Computed values

1. a free-standing (-101) film of 8 cation layers cut from monoclinic (P21/c) HfO2, with 3 × (O added as a peroxide) on each face per 35 Å² cell: one-shot HSE06 on r2SCAN+rVV10 orbitals and geometries (remark: this method missed its lab check; the k-mesh can miss a band edge) bulk-referenced ionization potential (average of the two surfaces) 9.19 eV
2. Ni2NbAl (Fm-3m): TASK (remark: not checked against measurements; the lattice has imaginary phonons at 295 K in one or more functionals) Sharvin conductance per unit area through the (001) plane 0.563 ×10¹⁵ S/m², Sharvin conductance per unit area through the (110) plane 0.594 ×10¹⁵ S/m², Sharvin conductance per unit area through the (111) plane 0.620 ×10¹⁵ S/m², average Sharvin conductance per unit area over all plane orientations 0.596 ×10¹⁵ S/m²
3. H interstitial near the Si3N4–Si(001) interface, 0.3 Å into the Si from interface 2, bonded to 1 N at charge +1, bonded to 1 Si at charge -1: DFT (r2SCAN) (remark: one site in one model; shallow levels aren't counted) ground-state charge state in the p-type limit (E_F at the Si VBM) 1 e, charge state of lowest formation energy at the Si conduction band minimum -1 e
4. sapphire (aluminium oxide), lead-on-aluminum substitution (Pb_Al), [defect] = 1×10²⁰ cm⁻³, q = +1, ignoring scattering from mobile carriers: r2SCAN + T-matrix and Boltzmann transport (remark: this method missed its lab check on dopants that give free carriers) mean phonon-defect scattering rate at 2 THz (mass perturbation only) 6.1 ns⁻¹, mean phonon-defect scattering rate at 3 THz (mass perturbation only) 130 ns⁻¹, mean phonon-defect scattering rate at 4 THz (mass perturbation only) 530 ns⁻¹, mean phonon-defect scattering rate at 6 THz (mass perturbation only) 78 ns⁻¹, mean phonon-defect scattering rate at 8 THz (mass perturbation only) 69 ns⁻¹, mean phonon-defect scattering rate at 12 THz (mass perturbation only) 43 ns⁻¹
5. Si0.5Ge0.5(100)(2×1) with one H per dimer atom, etch step (*Ge)2Ge(OH)2 + H2O(g) + H2O(g) → (*Ge)Ge(OH)3 + *GeH + H2O(g) (H2O breaking the Ge-Ge back bond, with a second H2O as the proton's relay; once the site has reacted with 1 H2O), 1.22 nm² slab cell: transition-state theory on ωB97M-V//r2SCAN+rVV10 (remark: r2SCAN+rVV10 missed its lab check on barriers; a lower path may exist; one random arrangement of the alloy) log10 of the first-order rate constant in s⁻¹ for reaction of the adsorbed reactant at 25 °C -26.2, log10 of the first-order rate constant in s⁻¹ for reaction of the adsorbed reactant at 250 °C -9.8, log10 of the first-order rate constant in s⁻¹ for reaction of the adsorbed reactant at 600 °C -1.1
6. BMe3 adsorbed on bare cubic TaN(100), distorted, associative (non-dissociative) adsorption at 0.65 nm⁻²: rev-vdW-DF2 (remark: the thin slab distorts; the surface is metastable, as it has a lower form) shortest B-N bond length between adsorbate and surface 1.61 Å
7. (2×1)-reconstructed Si(100) surface with one Si–OH and one Si–H per dimer, all Si–OH on the same side of the row, O atom (in C3H7O; bonded to C, and to Si of the surface) of reacted acetone (turned into C3H7O (with H from the slab, on Si)), coverage = 0.85/nm2: r2SCAN+rVV10 (remark: other products may be lower) O–C bond length 1.44 Å, interatomic distance of the O-Si bond (adsorbate to substrate) 1.65 Å, Δz above the uppermost heavy atom of the adsorbate-free surface 0.1 Å
8. Al7BN8 (Cm), As on B's site, an ordered alloy: G₀W₀@r2SCAN + r2SCAN relaxation energies (remark: the host's gap may be too narrow; not converged with the cell's size; not checked against measurements) (+2/0) level relative to the valence band maximum 2.94 eV, (0/−2) level relative to the valence band maximum 4.30 eV
9. gaseous Sr(OH)2: PBE0-D3(BJ) R(Sr-O), central atom-ligand 2.152 Å, q_IAO of the central Sr 1.93 e, QTAIM charge on the central Sr 1.67 e
10. amorphous In-Ga-Zn oxide (In:Ga:Zn = 4:1:1), Zn atom (bonded to 4 O; 3.06 Å from the defect) at interstitial H (charge -1; as a hydroxyl; nearest metals In at 2.4 Å, Zn at 2.6 Å, In at 2.8 Å, In at 2.8 Å and In at 3.1 Å): DFT (r2SCAN) (remark: such values missed their lab check; a learned potential made the glass; metals trap two of the electrons, and in HSE06 such forms are almost never as stable as charge +1; includes a lasting rearrangement of the glass) zinc-67 quadrupolar coupling C_Q 46.4 MHz, EFG tensor asymmetry 0.23
11. amorphous InGaZnO4 of low density (5.53 g/cm³), H atom (neighbours Ga at 1.66 Å (which has 3 O), Zn at 1.75 Å (3 O); nearest O at 2.65 and 2.68 Å) at an O vacancy holding one H (charge 0; as H on metal; the missing O was bonded to 1 In, 1 Ga and 2 Zn; nearest metals Ga at 1.9 Å, Zn at 2.0 Å, In at 2.2 Å, Zn at 2.7 Å and Ga at 3.5 Å): DFT (r2SCAN) (remark: a learned potential made the glass; it may ionize in a larger cell; this form is never the stable one in HSE06) integrated s spin density within the atom's PAW sphere 0.008 electrons
12. amorphous Ga2O3, Ga atom (with a share of the trapped electrons; neighbours O at 1.88, 1.97 and 1.99 Å; nearest metal Ga at 2.67 Å; 1.55 Å from the defect) at an O vacancy (charge 0; the missing O was bonded to 3 Ga; nearest metals Ga at 1.5 Å, Ga at 1.6 Å, Ga at 2.2 Å, Ga at 3.4 Å and Ga at 3.5 Å): DFT (r2SCAN) (remark: such values missed their lab check; a learned potential made the glass) ⁷¹Ga NMR quadrupolar coupling parameter C_Q -26.7 MHz, EFG tensor asymmetry 0.37